DFT results

Crystal	System	Functional	Psp (half the switching charge along c) [μC cm⁻²]
B-doped wurtzite AlN (16.7% of cations replaced), dopants in full columns along [0001]	mechanically free, Al₄₀B₈N₄₈ cell, homogeneous polarity inversion along the layered hexagonal pathway	r²SCAN	140.9
Mg-substituted wurtzite ZnO (50% cation-site substitution)	(0001) film, 0% biaxial strain, Zn₂₄Mg₂₄O₄₈ SQS cell, homogeneous polarization switching via the h-BN-like structure	LDA	82.6
Gd-substituted wurtzite GaN (16.7% cation-site substitution)	(0001) film, +3% biaxial strain, Ga₄₀Gd₈N₄₈ SQS cell, homogeneous polarization switching via the h-BN-like structure	r²SCAN	108.0
Y-substituted wurtzite GaN (33.3% cation-site substitution)	(0001) film, +1% biaxial strain, Ga₃₂Y₁₆N₄₈ SQS cell, homogeneous polarization switching via the h-BN-like structure	LDA	102.1
B-substituted wurtzite GaN (25% cation-site substitution)	zero stress, single Ga₃₆B₁₂N₄₈ SQS, homogeneous polarization switching via the nonpolar h-BN-like phase	GGA-PBEsol	144.8
Sc-substituted wurtzite GaN (16.7% cation-site substitution)	zero stress, single Ga₄₀Sc₈N₄₈ SQS, homogeneous polarization switching via the nonpolar h-BN-like phase	r²SCAN	125.7
wurtzite AlN with Ga on 33.3% of the cation sites	stress-free, one quasi-random Al32Ga16N48 cell, uniform polarization reversal through the layered hexagonal structure	r²SCAN	135.2
B-substituted wurtzite AlN (8.33% cation-site substitution)	(0001) film, -1% biaxial strain, Al₄₄B₄N₄₈ SQS cell, homogeneous polarization switching via the h-BN-like structure	LDA	145.0